First-principles data

bare (111) face of copper, reaction [C4H3S]* + HfCp(NMe2)3 → NMe2* + [C4H3S]Hf(C5H5)(NMe2)2* (HfCp(NMe2)3 = (cyclopentadienyl)tris(dimethylamido)hafnium) at a full inhibitor layer of thiophene (bound by thiophene → C4H3S* + ½ H2; 4.7 per nm²), A = 1.48 nm², P = 10 Pa by transition-state theory on r²SCAN+rVV10 (remark: not checked against measurements; a structure isn't fully relaxed; from a constrained structure, not a true saddle; with estimated vibrations) → log10 A (s⁻¹), reaction from the adsorbed state, 250 °C 12.7, decadic logarithm of the rate coefficient in s⁻¹ for reaction out of the adsorbed state at 250 °C -25.5
bare (110) face of tungsten, reaction [C4H9S]* + WF6 → F* + [C4H9S]WF5* at a full inhibitor layer of butanethiol (bound by BuSH → C4H9S* + ½ H2; 6.1 per nm²), less one molecule per cell,, A = 1.48 nm², P = 10 Pa by transition-state theory on r²SCAN+rVV10 (remark: not checked against measurements; from a constrained structure, not a true saddle; the reference layer relaxed to a lower form; with estimated vibrations) → log10 A (s⁻¹), reaction from the adsorbed state, 400 °C 13.3, decadic logarithm of the rate coefficient in s⁻¹ for reaction out of the adsorbed state at 400 °C 9.1
β-Si<sub>3</sub>N<sub>4</sub>(0001) slab with surface densities of 6.0 nm⁻² for Cl and 6.0 nm⁻² for NH, reaction N-H* + HfCl4 → N-HfCl3* + HCl, A = 1.50 nm², P = 10 Pa by transition-state theory on r²SCAN+rVV10 (remark: this method missed its lab check on sticking probabilities; a lower path may exist; with estimated vibrations) → log10 A (s⁻¹), reaction from the adsorbed state, 250 °C 11.8, decadic logarithm of the rate coefficient in s⁻¹ for reaction out of the adsorbed state at 250 °C -22.8
dried a-SiO<sub>2</sub> with strained, exposed Si sites and 1.4 free OH/nm², reaction Ru(tmm)(CO)3 → Ru(tmm)(CO)2* + CO (Ru(tmm)(CO)3 = tricarbonyl(trimethylenemethane)ruthenium) at a full inhibitor layer of (dimethylamino)trimethylsilane (bound by SiMe3(NMe2) → SiC3H9* + C2H6N*; 0.7 per nm²), A = 1.45 nm², P = 10 Pa by transition-state theory on r²SCAN+rVV10 (remark: not checked against measurements; one patch of a glass that a learned potential made; the slab has a lower form; with estimated vibrations) → log10 A (s⁻¹), reaction from the adsorbed state, 250 °C 12.6, decadic logarithm of the rate coefficient in s⁻¹ for reaction out of the adsorbed state at 250 °C -2.6
bare (110) face of molybdenum, reaction MoCl5 → MoCl4* + Cl* at a full inhibitor layer of hexanethiol (bound by HexSH → C6H13S* + ½ H2; 5.9 per nm²), A = 1.54 nm², P = 10 Pa by transition-state theory on r²SCAN+rVV10 (remark: not checked against measurements; each molecule is taken to wait as the bound ion; from a constrained structure, not a true saddle; the adsorbed precursor is ionized, so this holds only at about one per cell; the inhibitors move aside, over an unknown barrier; the top may be a constrained point on the way into the layer; with estimated vibrations) → log10 A (s⁻¹), reaction from the adsorbed state, 400 °C 12.2, decadic logarithm of the rate coefficient in s⁻¹ for reaction out of the adsorbed state at 400 °C -4.4
hydroxylated monoclinic ZrO2(-111), with 4.5 bridging OH per nm², reaction [C5H7O2]* + Zr(NMe2)4 → NMe2* + [C5H7O2]Zr(NMe2)3* (Zr(NMe2)4 = tetrakis(dimethylamido)zirconium) at a full inhibitor layer of acetylacetone (enol) (bound by Hacac + OH* → C5H7O2* + H2O; 3.0 per nm²), 1.33 nm² cell, gas at 10 Pa by transition-state theory on r²SCAN+rVV10 (remark: not checked against measurements; a higher saddle may lie on the way; an unconfirmed saddle; with estimated vibrations) → log10 A (s⁻¹), reaction from the adsorbed state, 250 °C 6.8, decadic logarithm of the rate coefficient in s⁻¹ for reaction out of the adsorbed state at 250 °C -16.9
amorphous HfO2 with 6.7 OH per nm², reaction O-H* + HfCpCl3 → O-Hf(C5H5)Cl2* + HCl (HfCpCl3 = trichloro(cyclopentadienyl)hafnium) at a full inhibitor layer of aniline (bound by aniline + OH* → C6H6N* + H2O; 4.2 per nm²), 1.19 nm² cell, gas at 10 Pa by transition-state theory on r²SCAN+rVV10 (remark: not checked against measurements; a higher saddle may lie on the way; from a constrained structure, not a true saddle; one patch of a glass that a learned potential made; the products lie above the transition state; with estimated vibrations) → log10 A (s⁻¹), reaction from the adsorbed state, 250 °C 11.1, decadic logarithm of the rate coefficient in s⁻¹ for reaction out of the adsorbed state at 250 °C -12.6
TiN(111) covered by a complete O layer continuing the N sublattice, with H on one third of the O atoms, reaction C5H13O2Si* + H2O → C5H14O3Si + H* at a full inhibitor layer of trimethoxy(propyl)silane (bound by Si(nPr)(OMe)3 + H* → SiC5H13O2* + CH4O; 1.8 per nm²), A = 1.62 nm², P = 10 Pa by transition-state theory on r²SCAN+rVV10 (remark: this method missed its lab check on layers' densities and losses; other bonds change too; with estimated vibrations) → log10 A (s⁻¹), reaction from the adsorbed state, 250 °C 11.7, decadic logarithm of the rate coefficient in s⁻¹ for reaction out of the adsorbed state at 250 °C -13.1
bare Ru(0001), reaction Ru(tmm)(CO)3 → C7H5O3Ru* + H* (by C-H scission; Ru(tmm)(CO)3 = tricarbonyl(trimethylenemethane)ruthenium) at a full inhibitor layer of FC6H4NH2 (bound by FC6H4NH2 → C6H5NF* + ½ H2; 2.5 per nm²), less one molecule per cell,, 1.57 nm² cell, gas at 10 Pa by transition-state theory on r²SCAN+rVV10 (remark: not checked against measurements; from a constrained structure, not a true saddle; the rate leaves out the wait in a deeper state, so may be far too fast; the top may be a constrained point on the way into the layer; with estimated vibrations) → log10 A (s⁻¹), reaction from the adsorbed state, 250 °C 12.7, decadic logarithm of the rate coefficient in s⁻¹ for reaction out of the adsorbed state at 250 °C 7.8
disordered RuO<sub>2</sub> layer on Ru(0001), with 3.8 OH per nm² (a model of ruthenium's native oxide), reaction O-H* + Ru(EtCp)2 → O-Ru(EtCp)* + EtCpH (Ru(EtCp)2 = bis(ethylcyclopentadienyl)ruthenium) at a full inhibitor layer of butanethiol (bound by BuSH + OH* → C4H9S* + H2O; 3.8 per nm²), less one molecule per cell,, A = 1.57 nm², P = 10 Pa by transition-state theory on r²SCAN+rVV10 (remark: not checked against measurements; a spectator ligand has slipped on or left its metal; an unconfirmed saddle; one patch of a glass that a learned potential made; the reference layer relaxed to a lower form; with estimated vibrations) → log10 A (s⁻¹), reaction from the adsorbed state, 250 °C 12.6, decadic logarithm of the rate coefficient in s⁻¹ for reaction out of the adsorbed state at 250 °C -22.3